[ωB97M-V with measured sublimation enthalpies] reaction Ir(MeCp)(cod)(g) + 9/2 CH3OH(g) → Ir(s) + 7 C2H4(g) + 9/2 HCHO(g), cod: 1,5-cyclooctadiene (remark: this method missed its lab check): reaction enthalpy at 298 K = 6.42 eV
[CCSD(T)//ωB97X-D3(BJ)] the gas-phase dissociative electron attachment e⁻ + AlMeCl → AlCl⁻ + CH3 (remark: not checked against measurements): thermochemical threshold energy at 0 K = 1.27 eV
[HSE06 on r2SCAN geometries] a-InGaZnO (In:Ga:Zn = 1:3:6), Ga atom (bonded to 4 O; 3.49 Å from the defect) at an O vacancy holding one H (charge +1; as H on metal; the missing O was bonded to 2 Ga and 2 Zn; nearest metals Ga at 1.8 Å, Ga at 2.3 Å, Zn at 2.3 Å, Zn at 2.5 Å and Zn at 3.2 Å) (remark: such values missed their lab check; a learned potential made the glass): quadrupole coupling C_Q of ⁷¹Ga = -17.2 MHz
[RPBE + harmonic transition-state theory on rescaled r2SCAN geometries and vibrations] trinickel silicide (Pm-3m, cubic), diffusion of interstitial fluorine, under 1 bar of F2, as if the solution stayed dilute and no compound formed (remark: not checked against measurements): log10 of the permeability in atoms/(m s) (100 °C) = -18.0, log10 of the permeability in atoms/(m s) (400 °C) = -1.7, log10 of the permeability in atoms/(m s) (800 °C) = 6.0
[transition-state theory on rev-vdW-DF2//r2SCAN+rVV10] bare Cu(111), reaction [C5HF6O2]* + Ru(EtCp)2 → EtCp* + [C5HF6O2]Ru(EtCp)* (Ru(EtCp)2 = bis(ethylcyclopentadienyl)ruthenium) at a full inhibitor layer of hexafluoroacetylacetone (enol) (bound by Hhfac → C5HO2F6* + ½ H2; 2.7 per nm²), 1.48 nm² cell, gas at 10 Pa (remark: not checked against measurements; from a constrained structure, not a true saddle; the final products' energy is unknown; with estimated vibrations): log10 of the net rate per site in s⁻¹, ignoring competing reactions (150 °C) = -40.9, log10 of the net rate per site in s⁻¹, ignoring competing reactions (250 °C) = -33.2, log10 of the net rate per site in s⁻¹, ignoring competing reactions (350 °C) = -27.9
[LAK on r2SCAN geometries] a-InGaZnO (In:Ga:Zn = 1:2:1), Ga atom (bonded to 5 O; to 4 O without the defect; 2.85 Å from the defect) at an O vacancy holding one H (charge +1; as H on metal; the missing O was bonded to 1 In and 2 Ga; nearest metals Ga at 1.9 Å, In at 2.0 Å, Ga at 2.9 Å, In at 3.1 Å and Zn at 3.3 Å) (remark: such values missed their lab check; a learned potential made the glass; includes a lasting rearrangement of the glass): quadrupole coupling C_Q of ⁷¹Ga = 19.6 MHz
[r2SCAN-D4/SMD//B3LYP-D4 with no outer waters] aqueous conversion of [InF2(H2O)4]⁺ (octahedral, singlet) to [InF2(H2O)5]⁺ (pentagonal bipyramidal, singlet), balanced by liquid water (remark: not checked against measurements; a structure keeps a stray imaginary mode): standard Gibbs energy change at 25 °C = 13.5 kJ/mol
[PBE0-D3(BJ) on r2SCAN+rVV10 geometries] TiO2 in the amorphous state, reaction Ti-O + H2O → Ti-OH + H-O of one molecule with one Ti-O bond, at one 1.77 Å bond picked as typical, with the attacked Ti bonded to 6 O, and the leaving O to 2 Ti at an angle of 155° to the bond (remark: a learned potential made the glass; the attacked bond doesn't fully break): theoretical gap of the cell at Γ (at the transition state) = 4.88 eV, theoretical gap of the cell at Γ (in the product) = 4.95 eV
[r2SCAN] Rh (Fm-3m), free-standing 0.38 nm thick (100) film, 2 atomic layers, 300 K, current along [011] (remark: not checked against measurements; magnetic here, unlike the bulk, perhaps spuriously; functionals differ widely on its moments): ballistic conductance per width = 9.47 G₀/nm, ballistic conductance per cross-sectional area = 1.93 ×10¹⁵ S/m², ratio to the bulk's ballistic conductance per area = 0.834, ratio to the bulk's conductivity (at the same constant relaxation time) = 0.578, share of the ballistic conductance in the majority spin channel = 38 %
[RPBE on r2SCAN geometries] clean Si0.5Ge0.5(100) p(2x2) slab with tilted dimers, one impact of a neutral 25 eV Ar atom, incident along the normal, on a line that passes 0.80 Å from Ge at the top and 1.81 Å from Ge 1.5 Å below the top, slab at 0 K (remark: not checked against measurements; a longer run might end differently; one trajectory, not a mean): lasting energy change (of the relaxed slab and whatever left it, at rest, over the untouched slab and the free projectile) = 1.37 eV
[r2SCAN+rVV10] AlN(0001), with NH2 on three in four of the top Al atoms and NH3 on the rest, etch step *Al + *NH2 + HCl(g) → *Al-Cl + NH3(g) (HCl turning NH2 into NH3), 1.00 nm² cell (remark: not checked against measurements; the polar slab has an unscreened field): reaction energy (from the separated reactants to the separated products, at the best site found) = -1.08 eV, reaction energy (from the separated reactants to the adsorbed products, before desorption) = -1.03 eV
[ωB97M(2)//PBE0-D3(BJ)] the gas-phase reaction SiMe2(OH)2 → SiMe(OH)2 + Me: bond dissociation enthalpy at 298 K = 404.1 kJ/mol